Simulation summary

Crystal, Space group, Theory, Result
Fe3Ni2, "R-3m, rhombohedral", r²SCAN, crystallographic density D_x 8.27 g cm⁻³; E_compound − E_competing phases 79 meV/atom; crystal binding energy relative to isolated atoms 4.67 eV/atom; N(E_F) 0.93 per eV per atom
Ti4O5N2, "P-1, triclinic", r²SCAN, bulk modulus K 210 GPa
Cs2HgGe4Te8, "I-42m, tetragonal", r2SCAN+rVV10, total magnetic moment per atom 0.0 μB/atom
KTl3Te2SeS, "P21, monoclinic", optB86b-vdW, crystallographic density D_x 6.95 g cm⁻³; E_compound − E_competing phases 72 meV/atom